First-principles data

crystal & case & method & remark & result \\
\hline
electron-impact dissociative attachment of PtBr$_2$ gas forming PtBr and Br⁻ & - & r2SCAN-D4//ωB97X-D3(BJ) & not checked against measurements & reaction threshold energy from thermochemistry at 0 K 0.36 eV \\
complexation reaction [Hf(OH)$_4$(H$_2$O)$_2$] + C$_2$H$_2$O$_4$ ⇌ [Hf(C$_2$O$_4$)(OH)$_2$(H$_2$O)$_3$] + H$_2$O in aqueous medium & ligand, in any protonation state: oxalate & PBE0-D3(BJ)/SMD//B3LYP-D4 with no outer waters & not checked against measurements, and ωB97M-V/SMD's mean absolute error on binding constants is 8.1 log units & log10(K$_{eq}$) at T = 25 °C 14.5 \\
Ru(0001) (clean surface) & reaction CoCp(CO)2 → Co(C5H5)(CO)* + CO* (CoCp(CO)2 = dicarbonyl(cyclopentadienyl)cobalt) at a full inhibitor layer of bis(dimethylamino)dimethylsilane (bound by SiMe2(NMe2)2 → SiC6H17N2* + ½ H2; 1.9 per nm²), at a gas pressure of 10 Pa, in a 1.57 nm² simulation cell & transition-state theory on r2SCAN+rVV10 & not checked against measurements; from a constrained structure, not a true saddle; the inhibitors move aside, over an unknown barrier; the rate leaves out the wait in a deeper state, so may be far too fast; the top may be a constrained point on the way into the layer; with estimated vibrations & log10(net TOF / s⁻¹) at 150 °C, without competing reactions 1.0; log10(net TOF / s⁻¹) at 250 °C, without competing reactions 0.5; log10(net TOF / s⁻¹) at 350 °C, without competing reactions 0.3 \\
clean GaN(10-10) & etch step *GaCl + Cl2(g) → *GaCl-Cl + Cl (on 1 N) (Cl2 splitting its Cl-Cl bond; once the site has reacted with 1 Cl2), 0.99 nm² surface cell & RPBE//r2SCAN+rVV10 & not checked against measurements; other bonds change too; the product is barely a minimum; the product isn't quite the equation's & product energy with respect to the separated reactants -1.37 eV \\